Task: estimate the r²SCAN result for the recoil ejection of SiH2F from the surface of H-covered Si(110) (one H on each first-layer Si) after incorporating 3.2 HF units per nm² of surface (kick along the outward normal to the group SiH2F as a whole, which has 1 Si-Si bond to the surface and whose Si lies 0.95 Å below the highest atom, 1.25 nm² cell at 0 K).
Answer: length of its Si-Si bond to the surface (before the kick) 2.35 Å, mean Si-H bond length within the group (before the kick) 1.48 Å, Si-F bond length within the group (before the kick) 1.62 Å and total Bader charge of the group (before the kick) -0.09 e